{"compound": "substrate-free ZrO2 film with a thickness of 12 cation layers, cut parallel to the (101) plane of the polar Pca21 crystal", "system": "polar axis c, with 1 × (F⁻ added on the positive face and O replaced by F on the negative face) per 37 Å² cell", "method": "r²SCAN+rVV10", "remark": "not checked against measurements", "σ_surf along the 5.06 Å cell vector (tension-positive convention) [N/m]": 0.40, "τ⊥ (surface stress normal to the 5.06 Å cell edge, tension positive) [N/m]": 4.95, "magnitude of the surface shear stress along the 5.06 Å cell edge [N/m]": 0.56}